DFT results

GGA-PBEsol gives the band of the scissor of SiH2 bonded to two Si (one mode per cell) at the reacting site after the step Si2H6(g) → Si2H5* + H* (at two neighbouring top atoms (bare Si and bare Si)) on Si(111) slab with H atoms on the remaining surface sites (1.2 nm² cell) (remark: not checked against measurements; the product may have lower forms; rough, from few k-points) an infrared intensity (per cell, summed over both in-plane directions) of 17 km/mol.
r²SCAN+rVV10 predicts that the band of the torsion of OH bonded to Si (one mode per cell) at the reacting site after the step O-HfCl3* + N2H4 → O-HfCl2(NHNH2)* + HCl (earlier: HfCl4 binds at O-H and loses Cl as HCl) on (101) surface of α-cristobalite SiO2 with 4.9 Q³ silanols/nm² (1.6 nm² cell) (remark: not checked against measurements; the product may have lower forms) has an infrared intensity (per cell, field normal to the surface) of 4.0 km/mol.
r²SCAN+rVV10 gives the band of the antisymmetric N-H stretch of weakly hydrogen-bonded NH2 bonded to Hf and Si (the lower in wavenumber of 2 such; one mode per cell) at the reacting site after the step N-H* + N-Hf(NH2)3* → (N)2Hf(NH2)2* + NH3 (earlier: HfCl4 binds at N-H and loses Cl as HCl, then NH3 replaces the grafted group's Cl with NH2, releasing HCl (three times)) on NH2/NH-terminated β-Si3N4(0001) (6.0 NH2 nm⁻², 6.0 NH nm⁻²) (1.5 nm² cell) (remark: not checked against measurements; the product may have lower forms) an infrared intensity (per cell, field normal to the surface) of 6.4 km/mol.
rev-vdW-DF2 gives the band of the up-and-down vibration of H bonded to three Mo (mixed with the in-plane vibration of H bonded to three Mo; one mode per cell) at the reacting site after the step H2O → OH* + H* (H2O dissociates at a bond to H) on clean Mo(110) (1.1 nm² cell) (remark: not checked against measurements; the product may have lower forms) an infrared intensity (per cell, field normal to the surface) of 1.1 km/mol.
GGA-PBEsol gives the band of the antisymmetric Hf-O stretch of O bonded to four Hf (mixed with the Hf-O stretch of OH bonded to two Hf; one mode per cell) at the reacting site after the step O-HfCl3* + H2O → O-HfCl2(OH)* + HCl (earlier: HfCl4 binds at O-H and loses Cl as HCl) on hydroxyl-terminated monoclinic HfO2(-111) with 2.3 terminal and 2.3 bridged OH per nm² (1.3 nm² cell) (remark: not checked against measurements; the product may have lower forms; less sure, as it couples to atoms that were held) an infrared intensity (per cell, field normal to the surface) of 5.9 km/mol.
rev-vdW-DF2 gives the band of the umbrella of CH3 bonded to two Ru (mixed with the antisymmetric deformation of CH3 bonded to two Ru; one mode per cell) at the reacting site after the step AlMe3 → AlMe2* + Me* on clean Ru(0001) (1.0 nm² cell) (remark: not checked against measurements; the product may have lower forms) an infrared intensity (per cell, field normal to the surface) of 2.8 km/mol.
r²SCAN+rVV10 predicts that the band of the umbrella of CH3 bonded to C (mixed with the wag of CH2 bonded to C and N; 2 modes per cell) at the reacting site before the step O-H* + O-SiH2(NEt2)* → (O)2SiH2* + HNEt2 (earlier: SiH2(NEt2)2 binds at O-H and loses NEt2 as HNEt2) on InGaZnO4 (amorphous, surface OH: 6.9 nm⁻²) (1.2 nm² cell) (remark: not checked against measurements; one small patch, and a learned potential made the glass) has an infrared intensity (per cell, field normal to the surface) of 0.7 km/mol.